Computed values

We ran r2SCAN meta-GGA on the (001) surface of TaGe in P2₁3, cubic (film 10.2 angstroms in thickness) and found that its ⟨dNN⟩ is 2.623 Å, its height difference between the highest and lowest nuclei in the film is 8.847 Å and its minimum atomic pair distance r_min is 2.594 Å. We ran r2SCAN+SOC on the (100) surface of La₂Pd₂Sn in P4/mbm, tetragonal (film 7.8 angstroms in thickness) and found that its specific surface energy is 1.13 J m⁻².